DFT results

Task: estimate the AM05 result for PdNiGeSi (space group Pmc21).
Answer: formation energy from the elements -0.51 eV per atom

Q: What does LDA give for AgAu<sub>2</sub>TeSe<sub>3</sub>Br (space group Cm)?
A: The formation energy from the elements is 0.05 eV per atom.

Task: estimate the MACE-MPA-0 (machine-learned potential) result for YAg5As (space group P4/mmm).
Answer: formation energy from the elements -0.01 eV per atom

Q: What does PET-OMat-S (machine-learned potential) give for Cs<sub>2</sub>TeBr<sub>4</sub>I<sub>2</sub> (space group I4/mmm)?
A: The formation energy from the elements is -1.15 eV per atom.

Task: estimate the r2SCAN result for HfPt<sub>3</sub>S<sub>8</sub> (space group P-3m1) (remark: doubtful: it includes the strain energy of another functional's geometry).
Answer: formation energy from the elements -0.80 eV per atom

Task: estimate the HSE06 result for TiVGeSi3 (space group C2) (remark: doubtful: it includes the strain energy of another functional's geometry).
Answer: formation energy from the elements -0.46 eV per atom

Q: What does HSE06 give for infinite-layer CaCuO<sub>2</sub>?
A: The formation energy from the elements is -1.73 eV per atom.

Task: estimate the PET-OMAD-S+D3(BJ) (machine-learned potential) result for ordered AlP<sub>0.5</sub>As<sub>0.25</sub>Sb<sub>0.25</sub> (space group Pmm2).
Answer: formation energy from the elements -0.32 eV per atom

Q: What does HSE06 give for Ir<sub>4</sub>Pt<sub>2</sub>NiRhAl<sub>4</sub> (space group I4mm)?
A: The formation energy from the elements is -0.69 eV per atom.

Task: estimate the HSE06 result for ordered Mg<sub>0.2</sub>Cd<sub>0.4</sub>Zn<sub>0.4</sub>Te (space group R3m).
Answer: formation energy from the elements -0.68 eV per atom

Q: What does SCAN+rVV10 give for CaMg2SeS2 (space group Immm)?
A: The formation energy from the elements is -1.86 eV per atom.

Task: estimate the r2SCAN+SOC result for BeZnGe<sub>2</sub>P<sub>2</sub>As<sub>2</sub> (space group P1) (remark: doubtful: it includes the strain energy of another functional's geometry).
Answer: formation energy from the elements -0.27 eV per atom

Task: estimate the PBEsol result for CaLaRuCu (space group Amm2).
Answer: formation energy from the elements -0.07 eV per atom

Task: estimate the r2SCAN result for LaAlSi (space group I4<sub>1</sub>md).
Answer: formation energy from the elements -0.75 eV per atom

Task: estimate the r2SCAN result for ordered In<sub>0.25</sub>Ga<sub>0.75</sub>As<sub>0.5</sub>Sb<sub>0.5</sub> (space group R3m).
Answer: formation energy from the elements -0.31 eV per atom

Q: What does RPA@r2SCAN give for HfN (space group P63/mmc)?
A: The formation energy from the elements is -1.75 eV per atom.
Experimentally, HfN (cubic, Fm-3m) has a formation enthalpy of -88.24 kcal/mol.

Q: What does rVV10 give for BiSb3S4F4 (space group Pm)?
A: The formation energy from the elements is -1.31 eV per atom.

Q: What does HSE06 give for MgZrGa2 (space group P4/mmm)?
A: The formation energy from the elements is -0.50 eV per atom.

Task: estimate the PET-OMat-S (machine-learned potential) result for Co4Al3Si (space group Im-3m).
Answer: formation energy from the elements -0.59 eV per atom

Task: estimate the MACE-MPA-0 (machine-learned potential) result for ZrFe<sub>4</sub>Au (space group F-43m).
Answer: formation energy from the elements -0.17 eV per atom

Q: What does LDA give for ScVO<sub>4</sub> (space group Cmcm)?
A: The formation energy from the elements is -3.20 eV per atom.

Q: What does PET-OMAD-S (machine-learned potential) give for Ag<sub>2</sub>CdSiSe<sub>4</sub> (space group I-42m)?
A: The formation energy from the elements is -0.31 eV per atom.

Q: What does PBEsol give for In₂STeSe (space group Cc, #9)?
A: The formation energy from the elements is -0.41 eV per atom.

Task: estimate the WC result for ordered CaAl<sub>0.5</sub>Ga<sub>0.5</sub>TaO<sub>5</sub> (space group C2) (remark: doubtful: it includes the strain energy of another functional's geometry).
Answer: formation energy from the elements -2.88 eV per atom